* B$_2$NSb [C2/m, no. 12]: PET-OMat-S (machine-learned potential) (remark: doubtful: it includes the strain energy of another functional's geometry) formation energy 0.20 eV/atom
* CaCdAsI [P-6m2]: GGA-PBEsol formation energy -0.62 eV/atom
* tin germanide SnGe$_3$ [P3m1, no. 156]: PBEsol+SOC (remark: doubtful: it includes the strain energy of another functional's geometry) formation energy 0.06 eV/atom
* AlB2-type TaB$_2$: RPBE (remark: doubtful: it includes the strain energy of another functional's geometry) formation energy -0.62 eV/atom [measured: formation enthalpy = -209.2 kJ/mol (hexagonal, 298 K)]
* PdInSn2 [P-3m1]: GGA-PBEsol formation energy -0.31 eV/atom
* Sn$_6$SSe$_5$ [C2/m, no. 12]: PET-OMat-S (machine-learned potential) formation energy -0.43 eV/atom
* cesium rubidium lead bromide CsRbPb$_2$Br$_6$ [P4/mmm, no. 123]: PBE+D3(BJ) (remark: doubtful: it includes the strain energy of another functional's geometry) formation energy -1.47 eV/atom
* Zr3N [R-3c]: GGA-PBEsol formation energy -1.02 eV/atom